Q: What does LAK on r2SCAN geometries give for an O atom (bonded to 3 In and 1 Ga; 2.81 Å from the defect) at an O vacancy holding one H (charge +1; as H on metal; the missing O was bonded to 3 In and 1 Ga; nearest metals Ga at 1.9 Å, In at 2.2 Å, In at 2.4 Å, In at 2.6 Å and Ga at 3.6 Å) in a-InGaZnO₄ (remark: such values missed their lab check; a learned potential made the glass; the sign means little, as η is near 1)?
A: The ¹⁷O quadrupole coupling constant (C_Q) is -2.42 MHz.

Q: What does r2SCAN on r2SCAN+rVV10 geometries give for one triplet O2 molecule in densified vitreous SiO₂ (at one cell's lowest site, centred 2.8 Å from the nearest atom of the undisturbed glass, closest contact O to O 2.69 Å) (remark: not checked against measurements; the glass is a bond-switching model; the search can miss sites where the gas takes an electron or reacts)?
A: The solution energy (relative to the free gas, negative if bound) is 0.15 eV.